At the r2SCAN+rVV10 with HSE06 band edges level, cubic YPt3(110) on a tetragonal MnF2(100) substrate (remark: this method failed a lab check: a barrier's change between two metals on one substrate) shows an n-type SBH of 2.45 eV and a p-type SBH of 2.37 eV. At the r2SCAN+rVV10 level, orthorhombic Mg2SiO4(010) on top of cubic YN(100) shows a work of separation W_sep of 1.31 J/m^2, a minimum interfacial distance of 2.00 angstrom and an interfacial dipole energy of 0.34 eV. At the DFT-r2SCAN level, a Mg2La contact on 4H-SiC(0001) shows an interface energy per unit area of 1.13 J/m^2. At the r2SCAN+rVV10 level, Cmcm TaB(010) on P4/nmm CuMnAs(100) shows a work of separation W_sep of 3.89 J/m^2, a minimum interfacial distance of 2.35 angstrom and a ΔΦ (TaB relative to CuMnAs) of 0.17 eV. At the r2SCAN+rVV10 level, the chalcopyrite CuAlTe2(110)/tetragonal CuInSe2(110) interface shows a hole barrier from CuAlTe2 into CuInSe2 of 0.20 eV. According to dielectric-dependent PBE0, a-In2Zn2O5 deposited on GaN (remark: a learned potential made the glass) has a calculated insulator bandgap Eg of 2.437 eV. According to r2SCAN with HSE06 band edges, a PtGe contact on Si(110) has an n-type SBH of 0.72 eV and a p-type SBH of 0.40 eV. At the r2SCAN with HSE06 band edges level, a crystalline IrMo/a-Al2O3 gate stack, with 7 O/nm² at the interface (remark: a learned potential made the glass; doubtful) shows a p-type SBH of 2.736 eV. At the r2SCAN with HSE06 band edges level, a PbZr/a-HfSiO4 gate stack (remark: a learned potential made the glass; doubtful) shows a p-type SBH of 4.744 eV. At the DFT-r2SCAN level, YSn3 on GaN(10-10) shows an interface energy per unit area of 0.40 J/m^2. According to r2SCAN+rVV10, WC-type ZrTe(11-20) on top of trigonal Te(10-10) (remark: this method failed a lab check: work of separation) has a work of separation W_sep of 1.10 J/m^2. According to r2SCAN+rVV10, rhombohedral Te4O9(0001) on top of trigonal SrMg2N2(0001) has a work of separation W_sep of 1.07 J/m^2, a minimum interfacial distance of 2.02 angstrom and an interfacial dipole energy of 1.20 eV.